Computed values

- CoRu3 (P-3m1): r2SCAN (remark: the magnetic order is undecided) maximum on-site magnetic moment 2.00 μ_B, μ_0M_s 0.00 T, modulus of the electron spin polarization P(E_F) 0.00 %, E(lowest non-FM order) − E(FM) 0.0 meV per magnetic atom
- BiMg2Se3F (P-1): PET-MAD, harmonic, on a structure that the potential relaxed and DFT didn't lowest Γ-point optical phonon frequency from a machine-learned potential (negative if imaginary) 11 cm⁻¹, maximum phonon frequency at Γ from a machine-learned interatomic potential (no NAC) 539 cm⁻¹, phonon ω_min over cell-doubling q (ML potential, < 0 if imaginary) -62 cm⁻¹, largest imaginary phonon frequency from a machine-learning potential (given as negative, 0 if none) -62 cm⁻¹, MLIP maximum phonon frequency 539 cm⁻¹
- LaYNiS5 (C2/m): r2SCAN+rVV10 density ρ 4.51 g/cm^3, decomposition energy (negative if stable) 72 meV/atom, cohesive energy E_c 5.27 eV/atom, D(E_F) 0.02 per eV per atom
- Ge2O3(TeO3) (P31m): AFQMC on cohesion (against r2SCAN) AFQMC correction to the cohesive energy -0.01 eV/atom
- CoTiMoS6 (P2/m): r2SCAN+rVV10 density ρ 3.99 g/cm^3, decomposition energy (negative if stable) 181 meV/atom, cohesive energy E_c 4.64 eV/atom, D(E_F) 0.21 per eV per atom
- SrCa4Si2 (Pnma): r2SCAN total magnetic moment per atom 0.00 μB/atom
- HfO(NO3)2 (P21): r2SCAN+rVV10 mean atomic volume 13.6 Å³/atom
- Ta2NiO4Se2 (C2/c): r2SCAN+rVV10 (remark: the magnetic order is undecided) maximum on-site magnetic moment 1.30 μ_B, μ_0M_s 0.00 T
- Sr5Ni2Pd11 (R-3m), u: 5.1, double counting: fixed, bands: r2scan, kelvin: 600: r2SCAN+DMFT at 600 K with U = 5.1 eV and a fixed double counting, paramagnetic charge gap of the paramagnetic DMFT solution 0.0 eV, max. long-lived local moment m_z (DMFT, PM phase) 0.57 μ_B, largest DMFT instantaneous local moment m_inst along the spin quantisation axis 1.01 μ_B
- lammerite (Cu3(AsO4)2) (P21/c), double counting: following, bands: r2scan, kelvin: 600: r2SCAN+DMFT at 600 K magnetic-ion contribution to the states at the poorer edge of the DMFT gap (0 if there is no gap or a wide band sets it) 52 %
- Zn3HfO5 (P63/mmc): r2SCAN mean atomic volume 11.9 Å³/atom
- AlVBO4 (Pnma), u: 4.0, double counting: following, bands: r2scan, kelvin: 600: r2SCAN+DMFT at 600 K with U = 4 eV magnetic-ion contribution to the states at the poorer edge of the DMFT gap (0 if there is no gap or a wide band sets it) 94 %
- Ag4P3 (C2/m): r2SCAN+rVV10 mean atomic volume 18.1 Å³/atom
- MoTcBr7 (P2/c): r2SCAN+rVV10 total magnetic moment per atom 0.00 μB/atom
- W3SiN6 (P3): r2SCAN formation energy from the elements -0.72 eV/atom
- jacobsite (MnFe2O4): the RPA on the spins' coupling (on r2SCAN+U's orbitals) RPA ferromagnetic stabilization energy -168 meV per magnetic atom, exchange coupling J through a single anion (RPA) -21.0 meV